DFT results

- BeZn₅Te₆ (P3m1): DFT-r2SCAN ΔEf -0.5 eV/atom
- TiNbMo3Al (Amm2): DFT-r2SCAN volumetric mass density 7.953 g/cc, average nearest-neighbor distance 2.706 Å, lattice constant a 3.312 Å, b 4.354 Å, lattice constant c 13.19 Å, avg. 1NN shell distance (Mo site) 2.886 Å